Calculated properties

cuprous oxide (Cu2O) (space group Pn-3m), V_Cu–H_i, charge 0, atom: O with 1 H at 1.04 Å and 3 Cu at 1.89 Å, 1.0 Å from the defect
functional: PBEsol ΔSCF on r2SCAN geometries
remark: such values missed their lab check
ΔEB(O 1s) relative to the perfect crystal: 0.81 eV

La2O3 on HfO2 (both amorphous), mean line of the regular O atoms inside the amorphous HfO2 in a stack
functional: r2SCAN ΔSCF on HSE06 geometries
remark: one small model of the interface; includes this model's interface dipole
EB − ⟨EB⟩ for O 1s (average taken inside the amorphous La2O3): 1.41 eV

amorphous indium-gallium oxide (3:1 In:Ga), O atom (neighbours Ga at 1.83 Å (which has 4 O), In at 2.11 Å (5 O), In at 2.19 Å (6 O)), pristine, quenched model 1
functional: LAK ΔSCF on r2SCAN geometries
remark: not checked against measurements; a learned potential made the glass
ΔEB(O 1s) with respect to the pristine-film O average: 0.60 eV

underdense amorphous InGaZnO4 of density 4.75 g/cm³, O atom (neighbours Zn at 1.94 Å (which has 3 O), Zn at 2.06 Å (3 O), In at 2.20 Å (5 O), In at 2.21 Å (5 O); 2.78 Å from the defect) at an O vacancy (charge +2; the missing O was bonded to 1 In and 3 Zn; nearest metals In at 2.0 Å, Zn at 2.0 Å, Zn at 2.3 Å, Zn at 3.1 Å and Zn at 3.2 Å)
functional: HSE06 ΔSCF on r2SCAN geometries
remark: not checked against measurements; a learned potential made the glass; without the cell's charged background, about 0.2 eV higher per unit of positive charge
ΔEB(O 1s) with respect to the pristine-film O average: 0.50 eV

bixbyite indium oxide (space group Ia-3), Rh_In center, charge 0, on the In site with 6 O at 2.18 Å, atom: O with 1 Rh at 2.08 Å and 3 In at 2.16 to 2.22 Å, 2.1 Å from the defect
functional: HSE06 ΔSCF on r2SCAN geometries
remark: such values missed their lab check
ΔEB(O 1s) relative to the perfect crystal: -0.01 eV

amorphous InGaZnO4 capped with amorphous SiO2 (model no. 2), O atom (bonded to 2 Si at 1.67 to 1.73 Å and 1 In at 2.26 Å; 5.1 Å from the defect's centre; 1.8 Å into the amorphous SiO2 from the interface) at an O vacancy (charge 0; 0.4 Å into the amorphous SiO2 from the interface) in a stack
functional: HSE06 ΔSCF
remark: atoms' shifts narrowly missed their lab check; one small model of the interface; includes a wider rearrangement of the stack
defect-induced shift in the O 1s binding energy of the same atom: 0.72 eV

amorphous In-Ga-Zn-O (In:Ga:Zn = 1:3:2), O atom (neighbours Ga at 1.82 Å (which has 4 O), Ga at 1.91 Å (6 O), Zn at 2.00 Å (5 O)), pristine, quenched model 1
functional: r2SCAN ΔSCF
remark: not checked against measurements; a learned potential made the glass
ΔEB(O 1s) with respect to the pristine-film O average: -0.18 eV

amorphous Al2O3 with 7.2 OH groups/nm², O atom (bonded to 2 H, and to Al of the surface; donating an H bond to O) of intact adsorbed H2O, adsorbed at an areal density of 0.90/nm²
functional: HSE06 ΔSCF on r2SCAN+rVV10 geometries
remark: not checked against measurements; one small patch, and a learned potential made the glass; the surface is metastable, as it has a lower form
EB(O 1s) − EB(O 1s of O bonded to 2 H in gas-phase H2O): -1.70 eV

amorphous In-Ga-Zn oxide (In:Ga:Zn = 1:1:2), O atom (neighbours Zn at 1.88 Å (which has 4 O), Zn at 1.90 Å (4 O), In at 2.13 Å (5 O); 3.12 Å from the defect) at an O vacancy holding one H (charge -1; as H on metal; the missing O was bonded to 1 In, 1 Ga and 2 Zn; nearest metals Zn at 2.1 Å, In at 2.3 Å, Zn at 2.3 Å, Ga at 2.5 Å and Ga at 3.4 Å)
functional: HSE06 ΔSCF on r2SCAN geometries
remark: not checked against measurements; a learned potential made the glass; metals trap two of the electrons, and in HSE06 such forms are almost never as stable as charge +1; includes a lasting rearrangement of the glass; without the cell's charged background, about 0.2 eV higher per unit of positive charge
ΔEB(O 1s) with respect to the pristine-film O average: -0.95 eV

adsorbate-free Cu (111) facet, O atom (bonded to N, and to Cu of the surface; one of 2 alike) of intact adsorbed NO2, adsorbed at an areal density of 1.14/nm²
functional: RPBE ΔSCF on r2SCAN+rVV10 geometries
remark: not checked against measurements
shift in O 1s core ionisation energy (binding energy plus adsorbate-free surface work function) relative to oxygen attached to 2 H in H2O gas: -3.74 eV

bare GaAs(110), O atom (bonded to H and C; donating an H bond to O) of intact adsorbed acetylacetone (enol), coverage 0.74 per nm²
functional: HSE06 ΔSCF on r2SCAN+rVV10 geometries
remark: not checked against measurements; less sure, as electrons probably drifted into a level that the hole pulls down
core-level O 1s binding-energy shift (relative to O bonded to H and C in gaseous Hacac): 0.11 eV

amorphous In-Ga-Zn oxide (In:Ga:Zn = 4:1:1), O atom (neighbours Ga at 1.84 Å (which has 5 O), In at 2.06 Å (6 O), In at 2.17 Å (6 O)), defect-free, quenched sample 2
functional: HSE06 ΔSCF on r2SCAN geometries
remark: not checked against measurements; a learned potential made the glass
ΔEB(O 1s) with respect to the pristine-film O average: -0.26 eV